We ran LAK on Hf2Zr3O10 (space group R-3m) and found that its electron band mass is 1.08 mₑ.